compound	space group	case	theory	result	experiment
GeSi5N8	R-3m	at 6 GPa	PET-OMAD-S (machine-learned potential)	volume 8.4 Å3/atom	-
MgHfHg6	P-6m2	-	GGA-PBE	D(E) averaged from about 0.2 eV below to about 0.2 eV above E_F 0.493 states/eV per atom	-
Nb2C	P-3m1	+0.8% biaxial strain in the (0001) plane	GGA-PBE	softest optical mode frequency at q = 0 (negative if unstable) 146.1 cm-1	-
CsCl-type CaHg	Pm-3m	-	r²SCAN	formation energy -0.59 eV atom⁻¹	formation enthalpy = -114 kJ/mol (298 K, Knudsen effusion mass spectrometry)
HfWO5	Pmn21	-	r²SCAN	average electron effective mass 0.77 m0	-
PtPdVSi	Pmc21	-	LAK	D(E) averaged from about 0.2 eV below to about 0.2 eV above E_F 0.440 states/eV per atom; degree of spin polarisation around E_F -4.75 %; maximum site-projected spin moment 1.979 μ_B	-
CdInGaSe4	I-4	-1.5% equibiaxial strain in (110)	r²SCAN	average electron effective mass 0.15 m0	-
Pb3ZrHf2O9	Pm	-	GGA-PBE	formation energy -2.56 eV atom⁻¹	-
SnS2	I4/m	-	GGA-PBEsol	volume 26.5 Å3/atom	-
TiTaS4	P-3m1	-	r²SCAN+rVV10	volume 19.3 Å3/atom	-
L12 NbZn3	-	-	LDA+SOC	D(E) averaged from about 0.2 eV below to about 0.2 eV above E_F 0.340 states/eV per atom; mean Fermi velocity ⟨v_F⟩ 5.531 10⁵ m/s	-
Hf2N2O	Cmc21	-	vdW-DF	average electron effective mass 0.89 m0	-